Crystal & Space group & Method & Formation energy per atom [eV per atom] \\
\hline
Ba6TlSb2I3 & C2/m & r2SCAN+rVV10 & -1.4 \\
Cu$_{2}$HgI$_{4}$ (cuprous mercuric iodide) & No. 111 & r2SCAN+rVV10 & -0.2 \\
LaSr$_{2}$KTe$_{4}$ & No. 10 & r2SCAN+rVV10 & -1.8 \\
AgCu$_{3}$Mg$_{4}$ & No. 123 & r2SCAN & -0.1 \\
SiH3Te & P-1 & r2SCAN+rVV10 & 0.0 \\
Co$_{2}$PbRbBr$_{8}$ & No. 148 & r2SCAN+U+rVV10 & -0.9 \\
ScZrS3 & P-6c2 & r2SCAN & -1.9 \\
RuScGe$_{2}$ & No. 55 & r2SCAN & -0.7 \\
Ag2SbPS4 & Cm & r2SCAN & -0.2 \\
Ir$_{4}$Ru$_{2}$Ni$_{3}$ & No. 12 & r2SCAN & 0.0 \\
V$_{4}$Ag$_{3}$O$_{12}$ & No. 1 & r2SCAN & -1.9 \\
W$_{2}$VNb & No. 71 & r2SCAN & 0.0 \\
CeNiGa & Pnma & r2SCAN & -0.6 \\
CuNi$_{9}$Nb$_{2}$ & No. 123 & r2SCAN & -0.2 \\
Tl2Ce2MnS6 & C2/m, monoclinic & r2SCAN+rVV10 & -1.4 \\
FeCo5Ge3 & P63/mcm & r2SCAN & 0.0 \\
Li2UI6 & P-31c & r2SCAN+rVV10 & -1.2 \\
Pd$_{5}$MgAs & No. 123 & r2SCAN & -0.5 \\
PtPdSr$_{2}$ & No. 225 & r2SCAN & -0.7 \\
SrIrSn & C2/m & r2SCAN & -0.6 \\
Cr$_{2}$GaScO$_{6}$ & No. 146 & r2SCAN+U & -2.7 \\
ordered Zr$_{0.75}$Ti$_{0.25}$Ru & No. 47 & r2SCAN & -0.7 \\
PaLiNaSe$_{3}$ & No. 11 & r2SCAN+rVV10 & -1.5 \\
AlNi$_{15}$Co$_{4}$ & No. 123 & r2SCAN & -0.1 \\
ordered LaZnIn$_{0.5}$Ga$_{0.5}$ & No. 156 & r2SCAN & -0.6 \\
Ga$_{3}$Y$_{4}$ & No. 148 & r2SCAN & -0.5 \\
Fe2InSnO6 & P1 & r2SCAN+U & -1.8 \\
RhRb$_{2}$F$_{8}$ & No. 12 & r2SCAN & -2.0 \\
ordered Ba$_{0.5}$Ca$_{0.5}$Sn$_{2}$ & No. 216 & r2SCAN & -0.4 \\
Y$_{2}$SiTe & No. 160 & r2SCAN+rVV10 & -1.2 \\
CuAgF$_{5}$ & No. 2 & r2SCAN+U & -1.5 \\
Ti6NbIr5 & Cmmm & r2SCAN & -0.9 \\